| compound | symmetry | case | theory | result |
|---|---|---|---|---|
| InGaAlP3 | P3m1 | - | GFN1-xTB (tight binding) | bulk modulus 71 GPa |
| rhombohedral cobalt nickel silicide (Co3Ni2Si10) | R-3m | -3% strain along the [1-100] axis, no transverse cell relaxation | DFT (PBEsol) | density of states within about 0.4 eV of the Fermi level 0.220 states/eV per atom; energy relative to the unstrained cell 11.34 meV/atom; uniaxial stress, positive in tension -9.997 GPa |
| Ti2TaVSi4 | Pmmm | - | LDA+SOC | density of states within about 0.2 eV of the Fermi level 0.556 states/eV per atom |
| tetragonal CaTl2Sn intermetallic | P4/mmm | - | PET-OMAD-S (machine-learned potential) | formation energy -0.34 eV/atom |
| tetragonal cesium rubidium tantalum sulfide (Cs2RbTaS8) | I-42m | - | DFT (PBE) | computed band gap 0.95 eV |
| VTaC2 | P2/m | - | MACE-MPA-0 (machine-learned potential) | lowest optical phonon at the zone centre (negative if imaginary) 102.4 cm⁻¹ |
| cubic V4CN3 | Pm-3m | - | RPBE | Poisson's ratio (Hill average) 0.266; longitudinal speed of sound in a polycrystal 9.303 km/s; transverse speed of sound in a polycrystal 5.250 km/s; elastic Debye temperature 838.9 K |
| rocksalt YTe | - | - | DFT (PBE) | density of states within about 0.2 eV of the Fermi level 0.589 states/eV per atom; mean Fermi velocity 7.798 10⁵ m/s; shear modulus (Hill average) 21.82 GPa; Young's modulus (Hill average) 58.61 GPa; elastic constant C11 155.3 GPa; elastic constant C12 15.80 GPa |